Simulation summary

Q: What does DFT (r2SCAN) give for an O atom (neighbours Ga at 1.92 Å (which has 5 O), In at 2.05 Å (5 O), In at 2.12 Å (6 O)) in amorphous In-Ga-Zn oxide (In:Ga:Zn = 2:2:1) (defect-free, quenched sample 4) (remark: not checked against measurements; a learned potential made the glass)?
A: The initial-state chemical shift of the O 1s binding energy from its mean in the defect-free film is -0.49 eV.

Task: estimate the DFT (r2SCAN) result for an O atom (bonded to 2 In and 1 Zn; 2.41 Å from the defect) at an O vacancy holding one H (charge -1; as H on metal; the missing O was bonded to 3 In; nearest metals In at 2.0 Å, In at 2.6 Å, In at 2.9 Å, Zn at 3.1 Å and In at 3.6 Å) in amorphous InGaZnO4 with a low mass density of 4.75 g cm⁻³ (remark: not checked against measurements; a learned potential made the glass; metals trap two of the electrons, and in HSE06 such forms are almost never as stable as charge +1; without the cell's charged background, about 0.2 eV higher per unit of positive charge; with the core hole its sign may differ).
Answer: initial-state chemical shift of the O 1s binding energy from its mean in the defect-free film 0.04 eV and defect-induced initial-state shift in the O 1s binding energy of the same atom 0.56 eV

Task: estimate the DFT (r2SCAN) result for an O atom (neighbours Ga at 1.93 Å (which has 5 O), Zn at 2.01 Å (4 O), In at 2.17 Å (6 O), In at 2.28 Å (5 O); 2.52 Å from the defect) at an O vacancy holding two H (charge 0; as two H on metals; the missing O was bonded to 3 In and 1 Zn; nearest metals Zn at 2.1 Å, In at 2.2 Å, In at 2.3 Å, In at 2.5 Å and Zn at 3.1 Å) in amorphous oxide with a metal composition of In:Ga:Zn = 4:2:3 (remark: not checked against measurements; a learned potential made the glass; with the core hole its sign may differ).
Answer: initial-state chemical shift of the O 1s binding energy from its mean in the defect-free film -0.04 eV and defect-induced initial-state shift in the O 1s binding energy of the same atom 0.38 eV

Task: estimate the DFT (r2SCAN) result for an O atom (bonded to 2 In and 1 Zn; 3.60 Å from the defect) at interstitial H (charge -1; as a hydroxyl; nearest metals Zn at 2.3 Å, Ga at 2.5 Å, In at 2.5 Å, Zn at 2.7 Å and Ga at 2.8 Å) in amorphous oxide with a metal composition of In:Ga:Zn = 4:1:1 (remark: not checked against measurements; a learned potential made the glass; it may ionize in a larger cell; metals trap two of the electrons, and in HSE06 such forms are almost never as stable as charge +1; without the cell's charged background, about 0.2 eV higher per unit of positive charge; with the core hole its sign may differ).
Answer: initial-state chemical shift of the O 1s binding energy from its mean in the defect-free film -0.41 eV and defect-induced initial-state shift in the O 1s binding energy of the same atom 0.04 eV

Task: estimate the DFT (r2SCAN) result for an O atom (bonded to 3 Ga; 2.73 Å from the defect) at interstitial H (charge -1; as a hydroxyl; nearest metals In at 2.6 Å, Ga at 2.6 Å, In at 2.6 Å, Ga at 2.9 Å and Ga at 3.3 Å) in amorphous In-Ga-Zn oxide (In:Ga:Zn = 1:2:1) (remark: not checked against measurements; a learned potential made the glass; metals trap two of the electrons, and in HSE06 such forms are almost never as stable as charge +1; includes a lasting rearrangement of the glass; without the cell's charged background, about 0.2 eV higher per unit of positive charge; with the core hole its sign may differ).
Answer: initial-state chemical shift of the O 1s binding energy from its mean in the defect-free film 0.68 eV and defect-induced initial-state shift in the O 1s binding energy of the same atom -0.14 eV

Q: What does DFT (r2SCAN) give for an O atom (bonded to 4 Zn; 2.22 Å from the defect) at an O vacancy holding one H (charge +1; as H on metal; the missing O was bonded to 4 Zn; nearest metals Zn at 1.9 Å, Zn at 2.0 Å, Zn at 2.0 Å, Zn at 2.8 Å and Zn at 3.1 Å) in amorphous ternary oxide containing indium and zinc in a mole ratio of 1 to 5 (remark: not checked against measurements; a learned potential made the glass; without the cell's charged background, about 0.2 eV higher per unit of positive charge; with the core hole its sign may differ)?
A: The initial-state chemical shift of the O 1s binding energy from its mean in the defect-free film is 0.19 eV and the defect-induced initial-state shift in the O 1s binding energy of the same atom is 0.29 eV.

Q: What does DFT (r2SCAN) give for an O atom (bonded to 2 In and 1 Zn; 3.79 Å from the defect) at an O vacancy holding one H (charge +1; as H on metal; the missing O was bonded to 1 In, 2 Ga and 1 Zn; nearest metals Ga at 1.8 Å, Zn at 2.0 Å, Ga at 2.3 Å, In at 2.6 Å and In at 3.3 Å) in amorphous oxide with a metal composition of In:Ga:Zn = 2:1:3 (remark: not checked against measurements; a learned potential made the glass; without the cell's charged background, about 0.2 eV higher per unit of positive charge; with the core hole its sign may differ)?
A: The initial-state chemical shift of the O 1s binding energy from its mean in the defect-free film is -0.25 eV and the defect-induced initial-state shift in the O 1s binding energy of the same atom is -0.09 eV.

Q: What does DFT (r2SCAN) give for an O atom (bonded to 1 In, 1 Ga and 2 Zn; 2.82 Å from the defect) at an O vacancy (charge +2; the missing O was bonded to 1 In, 1 Ga and 1 Zn; nearest metals In at 2.2 Å, Zn at 2.3 Å, Ga at 2.8 Å, Zn at 3.1 Å and Zn at 3.4 Å) in amorphous In-Ga-Zn oxide (In:Ga:Zn = 1:1:4) (remark: not checked against measurements; a learned potential made the glass; without the cell's charged background, about 0.2 eV higher per unit of positive charge; with the core hole its sign may differ)?
A: The initial-state chemical shift of the O 1s binding energy from its mean in the defect-free film is 1.02 eV and the defect-induced initial-state shift in the O 1s binding energy of the same atom is 0.32 eV.

Task: estimate the DFT (r2SCAN) result for an O atom (bonded to 3 In and 1 Zn; 2.72 Å from the defect) at an O vacancy holding two H (charge 0; as two H on metals; the missing O was bonded to 4 In; nearest metals In at 2.1 Å, In at 2.1 Å, In at 2.3 Å, In at 2.5 Å and In at 3.5 Å) in amorphous In-Zn oxide (In:Zn = 1:1) (remark: not checked against measurements; a learned potential made the glass; includes a lasting rearrangement of the glass; with the core hole its sign may differ).
Answer: initial-state chemical shift of the O 1s binding energy from its mean in the defect-free film 0.05 eV and defect-induced initial-state shift in the O 1s binding energy of the same atom 0.32 eV

Task: estimate the DFT (r2SCAN) result for an O atom (bonded to 3 In and 1 Zn; 3.22 Å from the defect) at an O vacancy (charge 0; the missing O was bonded to 3 In and 1 Zn; nearest metals In at 1.2 Å, Zn at 2.1 Å, In at 2.3 Å, In at 3.1 Å and In at 3.2 Å) in amorphous ternary oxide containing indium and zinc in a mole ratio of 1 to 2 (remark: not checked against measurements; a learned potential made the glass; the structure isn't a minimum in HSE06; with the core hole its sign may differ).
Answer: initial-state chemical shift of the O 1s binding energy from its mean in the defect-free film 0.52 eV and defect-induced initial-state shift in the O 1s binding energy of the same atom 0.24 eV

Task: estimate the DFT (r2SCAN) result for an O atom (neighbours Zn at 1.96 Å (which has 4 O), In at 2.10 Å (6 O), In at 2.12 Å (5 O), In at 2.30 Å (6 O)) in amorphous oxide with a metal composition of In:Ga:Zn = 2:1:1 (pristine, quenched model 4) (remark: not checked against measurements; a learned potential made the glass).
Answer: initial-state chemical shift of the O 1s binding energy from its mean in the defect-free film -0.26 eV

Q: What does DFT (r2SCAN) give for an O atom (bonded to 1 In and 2 Ga; 3.47 Å from the defect) at interstitial H (charge +1; as a hydroxyl; nearest metals Ga at 2.4 Å, Zn at 2.5 Å, Ga at 3.1 Å, In at 3.2 Å and Zn at 3.7 Å) in amorphous oxide with a metal composition of In:Ga:Zn = 3:2:1 (remark: not checked against measurements; a learned potential made the glass; without the cell's charged background, about 0.2 eV higher per unit of positive charge; with the core hole its sign may differ)?
A: The initial-state chemical shift of the O 1s binding energy from its mean in the defect-free film is 0.35 eV and the defect-induced initial-state shift in the O 1s binding energy of the same atom is 0.14 eV.